Calculated properties

r2SCAN meta-GGA run on tetragonal W3ReGa intermetallic [P4/nmm, tetragonal] finished: bulk modulus = 285 GPa